Calculated properties

Within PBEsol on HSE06 geometries, a nitrogen atom occupying an oxygen lattice site complexed with a silver atom occupying a zinc lattice site in wurtzite ZnO (charge +3, spin 1/2, about Cs symmetry, nucleus: Zn with 3 O at 1.89 to 1.93 Å, 2.82 Å from the atom with the most spin, mean of 2 alike) is found to have a zinc-67 nuclear quadrupole coupling constant (NQCC) of 53.7 MHz and a local spin population from Voronoi analysis of 0.013 electrons.
A zinc atom occupying a lanthanum lattice site in A-La<sub>2</sub>O<sub>3</sub> (charge 0, spin 1/2, about Cs symmetry, nucleus: Zn with 4 O at 2.00 to 2.11 Å, part of the defect, 3.33 Å from the atom with the most spin) was studied in PBEsol on HSE06 geometries (remark: a lower, rearranged state exists), where its zinc-67 nuclear quadrupole coupling constant (NQCC) equals 23.0 MHz and its local spin population from Voronoi analysis equals -0.002 electrons.
Within r²SCAN on HSE06 geometries, Ga on Sn's site next to Zn on Sn's site in rutile SnO2 [P42/mnm] (charge -2, spin 1/2, about Cs symmetry, nucleus: Zn with 6 O at 2.04 to 2.29 Å, part of the defect, 2.29 Å from the atom with the most spin) is found to have a zinc-67 nuclear quadrupole coupling constant (NQCC) of 9.69 MHz and a local spin population from Voronoi analysis of -0.003 electrons.
A zinc atom occupying an aluminum lattice site in w-AlN (charge +1, spin 1, about Cs symmetry, nucleus: Zn with 4 N at 1.92 to 2.15 Å, part of the defect, 2.12 Å from the atom with the most spin) was studied in HSE06, where its zinc-67 nuclear quadrupole coupling constant (NQCC) equals -43.9 MHz, its EFG asymmetry parameter η equals 0.55, its local spin population from Voronoi analysis equals 0.101 electrons, its net s-electron spin within the atom's projector augmented-wave sphere equals -0.030 electrons, its N<sub>p</sub>↑ − N<sub>p</sub>↓ in the atom's PAW sphere equals 0.050 electrons and its atomic d spin population ρ<sub>d</sub> (PAW sphere) equals 0.091 electrons.